Computed values

CsGeBiBr6(11-20) surface (P312, trigonal), slab thickness = 7.3 Å; WC; electron affinity 3.78 eV
Cs2PbZn2S4 (C2/m), (010) surface, 8.1 Å film; PBEsol+D3(BJ); electron affinity 2.25 eV
arsenic(III) oxide (As2O3), V_{O}^{0} center (site 1 of 3) in a sheet, 20-site supercell; BLYP; electron affinity 2.25 eV
TlHClBr(010) surface (Cm, monoclinic), slab thickness = 15.0 Å; HSE06; electron affinity 2.22 eV
CdPb2SeTe2(11-20) surface (P3m1, trigonal), slab thickness = 10.9 Å; r2SCAN; electron affinity 3.76 eV
BaCaSn (Pnma), (001) surface, 19.1 Å film; r2SCAN; electron affinity 1.83 eV
CaBaAsF, thin (101)-oriented layer, ca. 8 Å thick, in the ordered crystal's own setting, outermost Ca sites occupied by Zn; sX-LDA; electron affinity 3.15 eV
HgCdMgTe3(010) surface (Cm, monoclinic), slab thickness = 9.2 Å; SCAN+rVV10; electron affinity 3.90 eV
gallium(II) bromide (GaBr2), thin (001)-oriented layer, t ≈ 10 Å, outermost Br atoms replaced with I; HSEsol; electron affinity 3.42 eV
AuKCl2(11-20) surface (P6_3/mmc, hexagonal), slab thickness = 7.4 Å; WC; electron affinity 1.82 eV
PdNa2H6(111) surface (Fm-3m, cubic), slab thickness = 16.7 Å; r²SCAN-L; electron affinity 2.60 eV
ordered Cd0.75Zn0.25S(11-20) surface (R3m, rhombohedral), slab thickness = 8.1 Å; HSE06; electron affinity 3.84 eV
PbCsAs(010) surface (R3m, rhombohedral), slab thickness = 15.3 Å; HSE06; electron affinity 2.20 eV
γ′-GaSe (R-3m), sheet, 3 layers; r²SCAN+rVV10; electron affinity 3.86 eV; vs observed: GaSe (phase not stated): electron affinity 3.35 eV
Ga5AlP4As2 (Cm), (010) surface, 17.5 Å film; SCAN+rVV10; electron affinity 4.22 eV
stannic oxide (SnO2) (Fd-3m, cubic), (001) face, slab thickness = 11.2 Å; PBEsol; electron affinity 5.24 eV; vs observed: SnO2 (P42/mnm): electron affinity 4.8 eV
ordered Mg0.5Cd0.5S(010) surface (Pna2_1, orthorhombic), slab thickness = 12.2 Å; r2SCAN; electron affinity 3.62 eV
ordered Sn0.5Ge0.5Sb2Te4 (Pm, monoclinic), two-dimensional structure, 1-layer; rVV10 (remark: doubtful); electron affinity 5.09 eV
WSTe, Bi_{Te} center in a sheet, 1/12 substitution; r2SCAN (remark: doubtful); electron affinity 4.71 eV
cubic diamond (carbon), (111) face, H-capped slab of thickness 8.2 Å; PBEsol; electron affinity 0.81 eV
rutile VO2 (P42/mnm), (110) surface, 12.8 Å film; HSE06 (remark: doubtful); electron affinity 6.37 eV
Y2OS2(001) surface (P2_1/c, monoclinic), slab thickness = 13.4 Å; HSE03; electron affinity 3.23 eV
VAgCs2S4(010) surface (Fddd, orthorhombic), slab thickness = 7.0 Å; LDA; electron affinity 3.08 eV
GaAgSTe(010) surface (Cc, monoclinic), slab thickness = 4.2 Å; r2SCAN; electron affinity 3.43 eV